crystal, symmetry, theory, remark, energy difference ΔE with respect to the zincblende phase [meV/atom]
wurtzite AlAs, #186, PBEsol+SOC, doubtful: it includes the strain energy of another functional's geometry, 4.95